Pb₂Sn₂HgS₅ (Cm, no. 8), (001)-plane biaxial strain: +1.5% by r2SCAN => strain energy 1.839 meV/atom, avg. in-plane stress (+ = tension) 0.776 GPa
BaSr₂Ti₃O₉ (P4/mmm, no. 123), +1% biaxial strain in (100), no Poisson relaxation by PBEsol => strain energy 2.840 meV/atom, avg. in-plane stress (+ = tension) 4.168 GPa
In₅GaAlP₇ (R3m, no. 160), +2.4% biaxial strain in (0001), no Poisson relaxation by PET-OMat-S (machine-learned potential) => strain energy 12.85 meV/atom, avg. in-plane stress (+ = tension) 3.290 GPa
hexagonal Pd₂Si, under uniaxial strain of +1.5% in the [112̄0] direction, other dimensions fixed by SevenNet-0 (machine-learned potential) => strain energy 2.019 meV/atom, tension-positive uniaxial stress 2.889 GPa
CrRh₅ (P4/mmm, no. 123), uniaxially strained by -2.4% along [100] by PET-OMat-S (machine-learned potential) => strain energy 10.47 meV/atom, tension-positive uniaxial stress -10.56 GPa
AgInGa₅ (P4/mmm, no. 123), (110)-plane biaxial strain: +2.4% by HSE06 (remark: doubtful) => strain energy 2.777 meV/atom
MgScTi₄Ni₆ (I4/mmm, no. 139), uniaxially strained by -1.6% along [110] by MACE-MPA-0 (machine-learned potential) => strain energy 0.835 meV/atom, tension-positive uniaxial stress -1.156 GPa
SrAg₄Zn (P6̄m2, no. 187), (0001)-plane biaxial strain: +1% by HISS => strain energy 1.339 meV/atom, avg. in-plane stress (+ = tension) 0.896 GPa
fcc Ar, (111)-plane biaxial strain: +1.6% by rVV10 => strain energy 0.414 meV/atom, avg. in-plane stress (+ = tension) 0.154 GPa
CoPt₂Cu₃ (Pmmm, no. 47), +1.5% biaxial strain in (001), no Poisson relaxation by EAM (force field) => strain energy 6.018 meV/atom, avg. in-plane stress (+ = tension) 5.046 GPa
Si₂GeSn (P2/m, no. 10), (010)-plane biaxial strain: +1.5% by GFN1-xTB (tight binding) => strain energy 4.411 meV/atom, avg. in-plane stress (+ = tension) 1.881 GPa
Ba2In5Al3 (P-4m2), +1.5% biaxial strain in the (001) plane by PBEsol => strain energy 2.912 meV/atom, avg. in-plane stress (+ = tension) 1.004 GPa
Sr₆Pt₂Au (P3̄1m, no. 162), (0001)-plane biaxial strain: -1.2% by r2SCAN => strain energy 1.798 meV/atom, avg. in-plane stress (+ = tension) -0.604 GPa
K4HgP2 (R-3m), -0.5% biaxial strain in the (11-20) plane by CHGNet 0.3.0 (machine-learned potential) => strain energy 0.121 meV/atom, avg. in-plane stress (+ = tension) -0.113 GPa
NaLiV₂Se₃S (C2/m, no. 12), (001)-plane biaxial strain: +1.5% by MACE-MPA-0 (machine-learned potential) => strain energy 2.642 meV/atom, avg. in-plane stress (+ = tension) 1.480 GPa
double perovskite Ba₂CuOsO₆, (001)-plane biaxial strain: -3% by SevenNet-l3i5 (machine-learned potential) (remark: doubtful) => strain energy 3.513 meV/atom, avg. in-plane stress (+ = tension) -1.029 GPa
FeSbO₄ (I4₁md, no. 109), (001)-plane biaxial strain: +2.4% by PBEsol => strain energy 10.74 meV/atom, avg. in-plane stress (+ = tension) 6.251 GPa
Fe₄Co₃PdB₄ (Amm2, no. 38), sheared by +5.4% between the [100] and [010] axes by PET-OMat-S (machine-learned potential) => strain energy 8.437 meV/atom, shear stress τ 5.384 GPa
FeRh₃Al₂ (P4/mmm, no. 123), -2.4% biaxial strain in (001), no Poisson relaxation by PET-OMat-S (machine-learned potential) => strain energy 20.19 meV/atom, avg. in-plane stress (+ = tension) -10.18 GPa
CaY3Al8 (R3m), -3% biaxial strain in the (0001) plane, other dimensions held by MACE-MPA-0 (machine-learned potential) => strain energy 22.10 meV/atom, avg. in-plane stress (+ = tension) -6.336 GPa
NiIn₄Ag (P4/mmm, no. 123), (001)-plane biaxial strain: +1.5% by MACE-MPA-0 (machine-learned potential) => strain energy 2.014 meV/atom, avg. in-plane stress (+ = tension) 0.987 GPa
ZrPdSi (Pnma), +4.5% biaxial strain in the (001) plane, other dimensions held by r2SCAN+D3(BJ) => strain energy 73.59 meV/atom, avg. in-plane stress (+ = tension) 14.48 GPa
alpha-Bi₂SeO₅, (010)-plane biaxial strain: +4.5% by PET-OMat-S+D3(BJ) (machine-learned potential) => strain energy 17.33 meV/atom, avg. in-plane stress (+ = tension) 3.461 GPa
Pt₃In₂ (P6₃/mmc, no. 194), uniaxially strained by -1% along [11̄00] by PET-OMat-S (machine-learned potential) => strain energy 1.077 meV/atom, tension-positive uniaxial stress -1.779 GPa